{"compound": "Cu2HgSiSTe3", "space_group": "Cm", "method": "DFT (PBEsol)", "shear modulus (VRH average) [GPa]": 23.56, "Young's modulus E in the Hill approximation [GPa]": 62.39, "ν (Hill average)": 0.324, "longitudinal wave velocity of the polycrystalline aggregate [km s⁻¹]": 3.766, "transverse acoustic velocity v_T in polycrystalline form [km s⁻¹]": 1.920, "Debye temperature (elastic) [K]": 219.0}
{"compound": "BaAuAg", "space_group": "C2/m", "system": "-0.75% uniaxial deformation along [100]", "method": "r2SCAN meta-GGA", "atomic volume [Å³/atom]": 28.7}
{"compound": "Mn5B2Ga", "space_group": "I4/mcm", "method": "SevenNet-0 (machine-learned potential)", "K_0 [GPa]": 173}
{"compound": "Zr2Te", "space_group": "P63/mmc", "system": "same cell size and shape as Ti2Te", "method": "HSE03", "density of electronic states g(E) within roughly 0.2 eV on either side of the Fermi level [states/eV per atom]": 0.288}
{"compound": "CO2", "space_group": "C2/c", "system": "at 3 GPa", "method": "rVV10", "calculated bandgap energy [eV]": 6.23}
{"compound": "Ca4Co3Ir3Pb2", "space_group": "R-3m", "system": "biaxial ε_∥ = +3%, (0001) plane", "method": "DFT (PBEsol)", "atomic volume [Å³/atom]": 19.3}
{"compound": "WPt3Se8", "space_group": "C2/m", "method": "rev-vdW-DF2", "formation energy per atom [eV/atom]": -0.27}
{"compound": "Ca2Al2Se5", "space_group": "P-3m1", "method": "MN12-SX", "calculated bandgap energy [eV]": 2.07}
{"compound": "LiUO3", "space_group": "R-3c", "method": "r2SCAN meta-GGA", "C44 [GPa]": 75.10, "maximum atom-resolved spin moment [μ_B]": 0.893, "ν (Hill average)": 0.301, "longitudinal wave velocity of the polycrystalline aggregate [km s⁻¹]": 5.280, "transverse acoustic velocity v_T in polycrystalline form [km s⁻¹]": 2.818, "Debye temperature (elastic) [K]": 400.3}
{"compound": "FeSi2", "space_group": "Fm-3m", "method": "PBEsol+DMFT", "largest local d moment surviving at long times in the paramagnet [μ_B]": 0.295, "largest equal-time local magnetic moment of any d shell [μ_B]": 1.601, "QP mass enhancement": 1.338}
{"compound": "Ba2Li6In", "space_group": "P-3m1", "method": "PET-OMat-S (machine-learned potential)", "C44 [GPa]": 4.45, "ν (Hill average)": 0.346, "longitudinal wave velocity of the polycrystalline aggregate [km s⁻¹]": 2.845, "transverse acoustic velocity v_T in polycrystalline form [km s⁻¹]": 1.381, "Debye temperature (elastic) [K]": 150.8}
{"compound": "LiLuNiPb", "space_group": "F-43m", "method": "EV93", "directionally averaged hole effective mass (harmonic mean) [mₑ]": 0.233}